Computed values

Q: What does RPBE ΔSCF on r²SCAN+rVV10 geometries give for a C atom (bonded to H, 2 C and Hf; one of 10 alike) of intact adsorbed HfCp2Cl2 on clean TiN(100) surface (coverage 0.86 per nm²) (remark: its lab check passed, but had no case like this; the hole is probably overscreened in this small cell; a charge-transfer final state, so the main line may lie higher)?
A: The C 1s core-level binding energy relative to E_F (calibrated against one experimental peak) is 285.32 eV.